Simulation summary

r2SCAN run on a-InGaZnO4 (low density, 5.53 g/cc), O atom (bonded to 1 In, 1 Ga and 1 Zn; 2.38 Å from the defect) at an O vacancy (charge 0; the missing O was bonded to 2 In and 2 Ga; nearest metals Ga at 1.7 Å, In at 1.8 Å, In at 2.4 Å, Ga at 2.5 Å and In at 3.3 Å) (remark: such values missed their lab check; a learned potential made the glass) finished: ¹⁷O QCC (C_Q) = 5.63 MHz, electric field gradient asymmetry parameter = 0.66